DFT results

| Formula | System | Method | Remark | Result |
|---|---|---|---|---|
| Ga-Zn-O in the amorphous phase (Ga:Zn at. ratio 1:5) | O atom (neighbours Zn at 1.89 Å (which has 4 O), Zn at 1.97 Å (4 O), Zn at 2.01 Å (4 O), Zn at 2.06 Å (5 O)), defect-free, quenched sample 1, 1 eV broadening, energy scale calibrated to ZnO's measured peak | r2SCAN with half a core hole | not checked against measurements; a learned potential made the glass | peak absorption cross section at the oxygen K edge (1st peak out of 2) 1.20 Mb; O K-edge XAS peak cross-section (peak 2 of 2) 0.51 Mb |
| amorphous InGaZnO_x (In/Ga/Zn molar ratio 2/3/1) | O atom (neighbours In at 2.05 Å (which has 5 O), In at 2.08 Å (6 O), In at 2.13 Å (6 O)), defect-free, quenched sample 5, 1 eV broadening, energy scale calibrated to ZnO's measured peak | LAK with a full core hole on r2SCAN geometries | not checked against measurements; a learned potential made the glass | peak absorption cross section at the oxygen K edge (1st peak out of 3) 0.91 Mb; O K-edge XAS peak cross-section (peak 2 of 3) 0.95 Mb; maximum cross-section of the 3rd of 3 peaks in the O K-edge absorption spectrum 0.45 Mb |
| amorphous In-Zn oxide (In:Zn = 1:2) | mean spectrum of 8 random O atoms, defect-free, quenched sample 2, 1 eV broadening, energy scale calibrated to ZnO's measured peak | r2SCAN with half a core hole | not checked against measurements; a learned potential made the glass | peak absorption cross section at the oxygen K edge (1st peak out of 2) 0.95 Mb; O K-edge XAS peak cross-section (peak 2 of 2) 0.94 Mb |
| amorphous InGaZnO_x (In/Ga/Zn molar ratio 2/1/3) | O atom (neighbours Zn at 1.93 Å (which has 5 O), Zn at 2.02 Å (4 O), Zn at 2.09 Å (5 O), In at 2.17 Å (6 O)), defect-free, quenched sample 4, 1 eV broadening, energy scale calibrated to ZnO's measured peak | r2SCAN with a full core hole | not checked against measurements; a learned potential made the glass | peak absorption cross section at the oxygen K edge (1st peak out of 2) 1.13 Mb; O K-edge XAS peak cross-section (peak 2 of 2) 0.37 Mb |
| amorphous In-Ga-Zn oxide (In:Ga:Zn = 4:1:1) | O atom (neighbours In at 2.09 Å (which has 5 O), In at 2.10 Å (5 O), In at 2.13 Å (5 O), In at 2.26 Å (5 O); 2.72 Å from the defect) at an O vacancy (charge 0; the missing O was bonded to 3 In and 2 Zn; nearest metals In at 1.5 Å, In at 2.3 Å, In at 2.4 Å, Zn at 2.4 Å and Zn at 2.5 Å), 1 eV broadening, energy scale calibrated to ZnO's measured peak | LAK with a full core hole on r2SCAN geometries | not checked against measurements; a learned potential made the glass | peak absorption cross section at the oxygen K edge (1st peak out of 3) 1.06 Mb; O K-edge XAS peak cross-section (peak 2 of 3) 0.85 Mb; maximum cross-section of the 3rd of 3 peaks in the O K-edge absorption spectrum 0.35 Mb |
| In-Zn-O in the amorphous phase (In:Zn at. ratio 1:1) | O atom (neighbours Zn at 2.03 Å (which has 4 O), Zn at 2.03 Å (4 O), In at 2.12 Å (5 O), In at 2.21 Å (5 O)), defect-free, quenched sample 7, 1 eV broadening, energy scale calibrated to ZnO's measured peak | r2SCAN with half a core hole | not checked against measurements; a learned potential made the glass | peak absorption cross section at the oxygen K edge (1st peak out of 3) 0.93 Mb; O K-edge XAS peak cross-section (peak 2 of 3) 1.00 Mb; maximum cross-section of the 3rd of 3 peaks in the O K-edge absorption spectrum 0.48 Mb |
| Ga-Zn-O in the amorphous phase (Ga:Zn at. ratio 1:1) | O atom (neighbours Ga at 1.83 Å (which has 4 O), Zn at 1.91 Å (4 O), Zn at 1.94 Å (3 O); 3.03 Å from the defect) at an O vacancy (charge 0; the missing O was bonded to 1 Ga and 2 Zn; nearest metals Ga at 1.5 Å, Zn at 1.6 Å, Zn at 1.8 Å, Zn at 2.9 Å and Zn at 3.8 Å), 1 eV broadening, energy scale calibrated to ZnO's measured peak | LAK with a full core hole on r2SCAN geometries | not checked against measurements; a learned potential made the glass | peak photoabsorption cross section in the single-peaked O K-edge spectrum 0.99 Mb |
| Ga-Zn-O in the amorphous phase (Ga:Zn at. ratio 1:2) | O atom (neighbours Zn at 1.93 Å (which has 4 O), Zn at 1.95 Å (4 O), Zn at 2.00 Å (4 O), Zn at 2.13 Å (4 O)), defect-free, quenched sample 1, 1 eV broadening, energy scale calibrated to ZnO's measured peak | LAK with a full core hole on r2SCAN geometries | not checked against measurements; a learned potential made the glass | peak absorption cross section at the oxygen K edge (1st peak out of 3) 1.03 Mb; O K-edge XAS peak cross-section (peak 2 of 3) 0.88 Mb; maximum cross-section of the 3rd of 3 peaks in the O K-edge absorption spectrum 0.46 Mb |
| amorphous In-Zn oxide (In:Zn = 1:5) | O atom (neighbours Zn at 1.92 Å (which has 4 O), Zn at 1.94 Å (4 O), Zn at 1.96 Å (4 O), Zn at 2.02 Å (4 O)), defect-free, quenched sample 2, 1 eV broadening, energy scale calibrated to ZnO's measured peak | r2SCAN with half a core hole | not checked against measurements; a learned potential made the glass | peak absorption cross section at the oxygen K edge (1st peak out of 2) 0.99 Mb; O K-edge XAS peak cross-section (peak 2 of 2) 1.06 Mb |
| In-Zn-O in the amorphous phase (In:Zn at. ratio 5:1) | O atom (of a hydroxyl; neighbours In at 2.22 Å (which has 5 O), In at 2.26 Å (5 O), In at 2.27 Å (6 O); H at 1.002 Å; 1.0 Å from the defect) at interstitial H (charge +1; as a hydroxyl; nearest metals In at 2.5 Å, In at 2.6 Å, In at 2.7 Å, In at 2.8 Å and Zn at 2.9 Å), 1 eV broadening, energy scale calibrated to ZnO's measured peak | LAK with a full core hole on r2SCAN geometries | not checked against measurements; a learned potential made the glass | peak absorption cross section at the oxygen K edge (1st peak out of 4) 0.68 Mb; O K-edge XAS peak cross-section (peak 2 of 4) 1.17 Mb; maximum cross-section of the 3rd of 4 peaks in the O K-edge absorption spectrum 0.77 Mb; O K-edge absorption cross section at the 4th of 4 peaks 0.34 Mb |
| amorphous InGaZnO_x (In/Ga/Zn molar ratio 1/3/2) | O atom (neighbours Ga at 1.84 Å (which has 4 O), Ga at 1.90 Å (5 O), In at 2.11 Å (5 O); 2.9 Å from the defect) at an O vacancy (charge +2; the missing O was bonded to 2 Ga and 1 Zn; nearest metals Ga at 1.9 Å, Zn at 2.6 Å, Ga at 2.6 Å, Ga at 3.3 Å and Zn at 3.4 Å), 1 eV broadening, energy scale calibrated to ZnO's measured peak | r2SCAN with half a core hole | not checked against measurements; a learned potential made the glass | peak absorption cross section at the oxygen K edge (1st peak out of 5) 0.84 Mb; O K-edge XAS peak cross-section (peak 2 of 5) 1.27 Mb; maximum cross-section of the 3rd of 5 peaks in the O K-edge absorption spectrum 0.71 Mb; O K-edge absorption cross section at the 4th of 5 peaks 0.58 Mb; O K-edge absorption cross section at the 5th of 5 peaks 0.51 Mb |
| amorphous Ga2O3 | O atom (neighbours Ga at 1.90 Å (which has 4 O), Ga at 1.94 Å (4 O), Ga at 1.98 Å (5 O); 1.47 Å from the defect) at an O vacancy (charge +2; the missing O was bonded to 4 Ga; nearest metals Ga at 2.1 Å, Ga at 2.1 Å, Ga at 2.3 Å, Ga at 2.4 Å and Ga at 3.1 Å), 1 eV broadening, energy scale calibrated to ZnO's measured peak | r2SCAN with a full core hole | not checked against measurements; a learned potential made the glass | peak absorption cross section at the oxygen K edge (1st peak out of 3) 1.53 Mb; O K-edge XAS peak cross-section (peak 2 of 3) 0.73 Mb; maximum cross-section of the 3rd of 3 peaks in the O K-edge absorption spectrum 0.64 Mb |
| amorphous InGaZnO_x (In/Ga/Zn molar ratio 3/2/1) | O atom (neighbours Ga at 1.88 Å (which has 4 O), Ga at 2.01 Å (5 O), In at 2.13 Å (5 O), In at 2.45 Å (5 O); 3.39 Å from the defect) at an O vacancy (charge 0; the missing O was bonded to 1 In, 1 Ga and 2 Zn; nearest metals In at 1.7 Å, Zn at 1.9 Å, Zn at 2.2 Å, Ga at 2.6 Å and In at 3.6 Å), 1 eV broadening, energy scale calibrated to ZnO's measured peak | r2SCAN with half a core hole | not checked against measurements; a learned potential made the glass; includes a lasting rearrangement of the glass | peak absorption cross section at the oxygen K edge (1st peak out of 4) 1.16 Mb; O K-edge XAS peak cross-section (peak 2 of 4) 0.88 Mb; maximum cross-section of the 3rd of 4 peaks in the O K-edge absorption spectrum 1.19 Mb; O K-edge absorption cross section at the 4th of 4 peaks 0.41 Mb |
| amorphous In-Ga oxide (In:Ga = 2:1) | O atom (neighbours In at 2.03 Å (which has 5 O), In at 2.07 Å (6 O), In at 2.10 Å (6 O)), defect-free, quenched sample 4, 1 eV broadening, energy scale calibrated to ZnO's measured peak | r2SCAN with half a core hole | not checked against measurements; a learned potential made the glass | peak absorption cross section at the oxygen K edge (1st peak out of 2) 1.16 Mb; O K-edge XAS peak cross-section (peak 2 of 2) 1.06 Mb |
| amorphous InGaZnO_x (In/Ga/Zn molar ratio 1/3/6) | O atom (neighbours Zn at 2.03 Å (which has 4 O), Zn at 2.03 Å (4 O), In at 2.16 Å (6 O), In at 2.16 Å (5 O)), defect-free, quenched sample 6, 1 eV broadening, energy scale calibrated to ZnO's measured peak | r2SCAN with a full core hole | not checked against measurements; a learned potential made the glass | peak absorption cross section at the oxygen K edge (1st peak out of 3) 1.16 Mb; O K-edge XAS peak cross-section (peak 2 of 3) 0.92 Mb; maximum cross-section of the 3rd of 3 peaks in the O K-edge absorption spectrum 0.31 Mb |
| amorphous InGaZnO4 generated with a cooling rate of 3 K/ps | O atom (neighbours Zn at 1.96 Å (which has 4 O), In at 2.10 Å (6 O), Zn at 2.14 Å (4 O), In at 2.20 Å (5 O)), defect-free, quenched sample 6, 1 eV broadening, energy scale calibrated to ZnO's measured peak | LAK with a full core hole on r2SCAN geometries | not checked against measurements; a learned potential made the glass | peak absorption cross section at the oxygen K edge (1st peak out of 3) 0.91 Mb; O K-edge XAS peak cross-section (peak 2 of 3) 0.93 Mb; maximum cross-section of the 3rd of 3 peaks in the O K-edge absorption spectrum 0.32 Mb |
| amorphous InGaZnO_x (In/Ga/Zn molar ratio 1/4/1) | O atom (neighbours Ga at 1.84 Å (which has 4 O), Ga at 1.96 Å (5 O), In at 2.11 Å (5 O)), defect-free, quenched sample 3, 1 eV broadening, energy scale calibrated to ZnO's measured peak | LAK with a full core hole on r2SCAN geometries | not checked against measurements; a learned potential made the glass | peak absorption cross section at the oxygen K edge (1st peak out of 2) 0.93 Mb; O K-edge XAS peak cross-section (peak 2 of 2) 1.01 Mb |
| amorphous In-Ga-Zn oxide (In:Ga:Zn = 4:2:3) | O atom (neighbours Zn at 1.95 Å (which has 4 O), Ga at 1.97 Å (5 O), In at 2.07 Å (5 O)), defect-free, quenched sample 6, 1 eV broadening, energy scale calibrated to ZnO's measured peak | r2SCAN with a full core hole | not checked against measurements; a learned potential made the glass | peak absorption cross section at the oxygen K edge (1st peak out of 4) 0.82 Mb; O K-edge XAS peak cross-section (peak 2 of 4) 0.59 Mb; maximum cross-section of the 3rd of 4 peaks in the O K-edge absorption spectrum 0.85 Mb; O K-edge absorption cross section at the 4th of 4 peaks 0.37 Mb |
| Ga-Zn-O in the amorphous phase (Ga:Zn at. ratio 2:1) | O atom (neighbours Ga at 1.83 Å (which has 4 O), Ga at 1.85 Å (4 O), Zn at 1.97 Å (4 O)), defect-free, quenched sample 5, 1 eV broadening, energy scale calibrated to ZnO's measured peak | r2SCAN with half a core hole | not checked against measurements; a learned potential made the glass | peak photoabsorption cross section in the single-peaked O K-edge spectrum 1.28 Mb |
| amorphous InGaZnO_x (In/Ga/Zn molar ratio 10/1/1) | O atom (neighbours Zn at 2.06 Å (which has 5 O), In at 2.10 Å (5 O), In at 2.17 Å (6 O), In at 2.19 Å (6 O)), defect-free, quenched sample 5, 1 eV broadening, energy scale calibrated to ZnO's measured peak | LAK with a full core hole on r2SCAN geometries | not checked against measurements; a learned potential made the glass | peak absorption cross section at the oxygen K edge (1st peak out of 3) 0.95 Mb; O K-edge XAS peak cross-section (peak 2 of 3) 0.59 Mb; maximum cross-section of the 3rd of 3 peaks in the O K-edge absorption spectrum 0.62 Mb |
| amorphous In-Ga oxide (In:Ga = 3:1) | O atom (neighbours In at 2.09 Å (which has 5 O), In at 2.14 Å (6 O), In at 2.20 Å (6 O), In at 2.31 Å (6 O)), defect-free, quenched sample 8, 1 eV broadening, energy scale calibrated to ZnO's measured peak | LAK with a full core hole on r2SCAN geometries | not checked against measurements; a learned potential made the glass | peak absorption cross section at the oxygen K edge (1st peak out of 2) 1.13 Mb; O K-edge XAS peak cross-section (peak 2 of 2) 0.86 Mb |
| amorphous In-Ga-Zn oxide (In:Ga:Zn = 3:1:1) | O atom (neighbours In at 2.09 Å (which has 6 O), In at 2.10 Å (5 O), In at 2.29 Å (6 O), In at 2.29 Å (5 O)), defect-free, quenched sample 8, 1 eV broadening, energy scale calibrated to ZnO's measured peak | LAK with a full core hole on r2SCAN geometries | not checked against measurements; a learned potential made the glass | peak absorption cross section at the oxygen K edge (1st peak out of 3) 1.10 Mb; O K-edge XAS peak cross-section (peak 2 of 3) 0.74 Mb; maximum cross-section of the 3rd of 3 peaks in the O K-edge absorption spectrum 0.37 Mb |
| amorphous In-Ga-Zn oxide (In:Ga:Zn = 2:1:2) | O atom (neighbours Ga at 1.87 Å (which has 4 O), In at 2.08 Å (5 O), In at 2.19 Å (6 O); 3.76 Å from the defect) at an O vacancy (charge 0; the missing O was bonded to 2 In, 1 Ga and 1 Zn; nearest metals Zn at 1.5 Å, Ga at 1.6 Å, In at 2.7 Å, In at 2.7 Å and Zn at 3.2 Å), 1 eV broadening, energy scale calibrated to ZnO's measured peak | r2SCAN with half a core hole | not checked against measurements; a learned potential made the glass | peak absorption cross section at the oxygen K edge (1st peak out of 3) 1.01 Mb; O K-edge XAS peak cross-section (peak 2 of 3) 1.02 Mb; maximum cross-section of the 3rd of 3 peaks in the O K-edge absorption spectrum 0.50 Mb |
| Ga-Zn-O in the amorphous phase (Ga:Zn at. ratio 5:1) | O atom (neighbours Ga at 1.85 Å (which has 4 O), Ga at 1.88 Å (4 O), Ga at 1.93 Å (4 O); 2.43 Å from the defect) at an O vacancy (charge +2; the missing O was bonded to 3 Ga; nearest metals Ga at 2.0 Å, Ga at 2.1 Å, Ga at 2.7 Å, Ga at 2.7 Å and Zn at 3.2 Å), 1 eV broadening, energy scale calibrated to ZnO's measured peak | r2SCAN with a full core hole | not checked against measurements; a learned potential made the glass | peak absorption cross section at the oxygen K edge (1st peak out of 2) 1.35 Mb; O K-edge XAS peak cross-section (peak 2 of 2) 0.94 Mb |
| amorphous In-Ga-Zn oxide (In:Ga:Zn = 3:1:2) | O atom (neighbours Ga at 1.82 Å (which has 4 O), Ga at 1.85 Å (4 O), In at 2.17 Å (5 O)), defect-free, quenched sample 5, 1 eV broadening, energy scale calibrated to ZnO's measured peak | r2SCAN with a full core hole | not checked against measurements; a learned potential made the glass | peak absorption cross section at the oxygen K edge (1st peak out of 2) 1.23 Mb; O K-edge XAS peak cross-section (peak 2 of 2) 0.34 Mb |
| amorphous InGaZnO_x (In/Ga/Zn molar ratio 5/1/3) | O atom (neighbours Zn at 1.92 Å (which has 4 O), In at 2.06 Å (5 O), In at 2.18 Å (5 O), In at 2.59 Å (4 O); 3.6 Å from the defect) at an O vacancy (charge 0; the missing O was bonded to 2 In, 1 Ga and 1 Zn; nearest metals In at 1.7 Å, In at 1.9 Å, Zn at 2.6 Å, Ga at 3.2 Å and Ga at 3.3 Å), 1 eV broadening, energy scale calibrated to ZnO's measured peak | r2SCAN with half a core hole | not checked against measurements; a learned potential made the glass | peak absorption cross section at the oxygen K edge (1st peak out of 4) 0.91 Mb; O K-edge XAS peak cross-section (peak 2 of 4) 0.73 Mb; maximum cross-section of the 3rd of 4 peaks in the O K-edge absorption spectrum 0.86 Mb; O K-edge absorption cross section at the 4th of 4 peaks 0.44 Mb |
| amorphous In-Ga oxide (In:Ga = 1:2) | O atom (neighbours Ga at 1.83 Å (which has 4 O), Ga at 2.04 Å (5 O), Ga at 2.06 Å (5 O), Ga at 2.10 Å (5 O)), defect-free, quenched sample 8, 1 eV broadening, energy scale calibrated to ZnO's measured peak | LAK with a full core hole on r2SCAN geometries | not checked against measurements; a learned potential made the glass | peak absorption cross section at the oxygen K edge (1st peak out of 2) 1.22 Mb; O K-edge XAS peak cross-section (peak 2 of 2) 0.80 Mb |
| amorphous InGaZnO_x (In/Ga/Zn molar ratio 1/1/2) | O atom (neighbours Ga at 1.81 Å (which has 4 O), Zn at 1.95 Å (4 O), In at 2.05 Å (5 O)), defect-free, quenched sample 6, 1 eV broadening, energy scale calibrated to ZnO's measured peak | r2SCAN with a full core hole | not checked against measurements; a learned potential made the glass | peak absorption cross section at the oxygen K edge (1st peak out of 3) 0.65 Mb; O K-edge XAS peak cross-section (peak 2 of 3) 0.92 Mb; maximum cross-section of the 3rd of 3 peaks in the O K-edge absorption spectrum 0.84 Mb |
| In-Zn-O in the amorphous phase (In:Zn at. ratio 1:3) | O atom (neighbours Zn at 1.94 Å (which has 4 O), Zn at 1.96 Å (4 O), In at 2.10 Å (5 O), Zn at 2.15 Å (4 O)), defect-free, quenched sample 6, 1 eV broadening, energy scale calibrated to ZnO's measured peak | r2SCAN with a full core hole | not checked against measurements; a learned potential made the glass | peak absorption cross section at the oxygen K edge (1st peak out of 3) 1.11 Mb; O K-edge XAS peak cross-section (peak 2 of 3) 0.93 Mb; maximum cross-section of the 3rd of 3 peaks in the O K-edge absorption spectrum 0.50 Mb |
| amorphous InGaZnO_x (In/Ga/Zn molar ratio 2/1/1) | O atom (neighbours In at 2.04 Å (which has 4 O), Zn at 2.07 Å (4 O), In at 2.10 Å (6 O), In at 2.11 Å (6 O)), defect-free, quenched sample 7, 1 eV broadening, energy scale calibrated to ZnO's measured peak | r2SCAN with a full core hole | not checked against measurements; a learned potential made the glass | peak absorption cross section at the oxygen K edge (1st peak out of 3) 0.83 Mb; O K-edge XAS peak cross-section (peak 2 of 3) 0.92 Mb; maximum cross-section of the 3rd of 3 peaks in the O K-edge absorption spectrum 0.40 Mb |
| amorphous In-Ga oxide (In:Ga = 1:5) | O atom (neighbours Ga at 1.85 Å (which has 4 O), Ga at 1.86 Å (4 O), In at 2.18 Å (6 O)), defect-free, quenched sample 6, 1 eV broadening, energy scale calibrated to ZnO's measured peak | r2SCAN with half a core hole | not checked against measurements; a learned potential made the glass | peak absorption cross section at the oxygen K edge (1st peak out of 2) 1.09 Mb; O K-edge XAS peak cross-section (peak 2 of 2) 0.44 Mb |
| In-Zn-O in the amorphous phase (In:Zn at. ratio 2:1) | mean spectrum of 64 random O atoms, defect-free, 1 eV broadening, energy scale calibrated to ZnO's measured peak | r2SCAN with a full core hole | not checked against measurements; a learned potential made the glass | peak absorption cross section at the oxygen K edge (1st peak out of 2) 0.92 Mb; O K-edge XAS peak cross-section (peak 2 of 2) 0.72 Mb |